Computed values

O3-type CrKO₂ by r2SCAN+U → magnetic moment 0.00 μB/atom
tetragonal In₅IrLa (P4/mmm, #123) by isotropic Eliashberg theory in PBEsol → superconducting temperature by isotropic Eliashberg theory 0.0 K
Y8C3I9 (C2/m) by r2SCAN+rVV10 → density 5.46 g/cm³, energy above competing phases 1 meV/atom, cohesive energy 4.83 eV/atom, states at Fermi level 0.27 per eV per atom
tetragonal Ru₂LaGeAs (I4mm, #107) by phonons alone in r2SCAN, at 300 K → mean free path of electrons at 300 K in r2SCAN 6.8 nm
TiTc2Al (Fm-3m) by PBEsol, Reuss's bound at 300 K → Reuss bulk modulus at 300 K by PBEsol 204 GPa
rhombohedral Na₃HO (R-3, #148) by rev-vdW-DF2 → density 1.73 g/cm³
rhombohedral BiTlF₆ (R-3, #148) by r2SCAN+rVV10 → magnetic moment 0.00 μB/atom
Na2Sr(CO3)2 (R3) by DFT-r2SCAN → magnetic moment 0.00 μB/atom
CaNiGe (Pnma), wavelength: 350, thickness: 10 by PBEsol, for the best-conducting or the mean polarisation (remark: above a zero of ε1 at 1.81 eV that is too damped to count) → energy of the lowest plasmon for the best-conducting or the mean polarisation 14.44 eV
MgIn2Te3 (P3m1) by r2SCAN+rVV10 → formation energy -0.55 eV/atom
hexagonal SnCoHf (P-62m, #189) by r2SCAN, from the Fermi surface → mean plasma frequency 2.09 eV
InGaCl4 (Pnna) by r2SCAN+rVV10 with independent particles and HSE06's gap, at 589 nm → birefringence at 589 nm, if that lies below the direct gap 0.047, refractive index at 589 nm, if that lies below the direct gap 1.93